We ran r²SCAN ΔSCF on r²SCAN+rVV10 geometries on a surface Hf atom (bonded to 5 O, and to O of the adsorbate; 0.8 Å below the adsorbate-free surface's top heavy atom; one of 2 alike) beside intact adsorbed O3 on bare monoclinic HfO2(001) (coverage 0.95 per nm²) (remark: its lab check passed, but had no case like this; the surface is metastable, as it has a lower form; at best metastable, as a reacted form is lower; a bond of the surface opens; less sure for a transition metal in a compound) and found that its Hf 4f7/2 binding energy shift relative to the substrate peak is 0.00 eV, its Hf 4f7/2 initial-state shift vs. the substrate line is -0.15 eV and its final-state component of the Hf 4f7/2 CLS (referenced to the substrate line) is 0.15 eV.